Simulation summary

hafnium zirconium oxide HfZrO₄ in Pmmn by PBE → computed direct band gap 4.298 eV
As₂LuPZn₃ in P6̄m2, -0.5% uniaxial strain along [0001] by PBE0@PBE → computed direct band gap 2.364 eV